Calculated properties

1. scheelite-type lutetium orthovanadate, Se dopant on an O site (Se_{O}), doped with 12.5% selenium: HSE06 c lattice constant 12.02 Å, mean distance between the dopant and the closest atom 2.270 Å, ΔV/V (per-atom volumes) 16.33 %
2. intermetallic Co₈Ni [No. 139], neutral Ni on the Co site (Ni_{Co}) (next to 11 Co and 1 Ni), 27-atom cell, Co-rich growth conditions: PBEsol E_form -0.2 eV
3. La2YNi2B2N3 [I4/mmm], (100) surface, 5.5 Å film: vdW-DF2 theoretical VBM–CBM gap 0.0 eV
4. InGaNSb(100) surface [No. 31], 11.5 Å thick: HSE06 ionisation energy 4.9 eV
5. Ti4Co7Ge6 [Im-3m], As substituting for Ge, 1 in 12: PBEsol density of states N(E) averaged over approximately EF ± 0.4 eV 0.805 states/eV per atom
6. intermetallic TaPd₂Cu(100) surface [No. 139], 7.7 Å thick: mBEEF (remark: doubtful: it includes the strain energy of another functional's geometry) surface formation energy 2.1 J/m2
7. Hf₆FeSe₂ (hafnium iron selenide) [No. 157], I dopant on a Se site (I_{Se}), 1 in every 6 substituted: r2SCAN density of states N(E) averaged over approximately EF ± 0.4 eV 0.622 states/eV per atom
8. WMo₂Ge₄Si₂ [No. 42]: r2SCAN density of states N(E) averaged over approximately EF ± 0.4 eV 0.163 states/eV per atom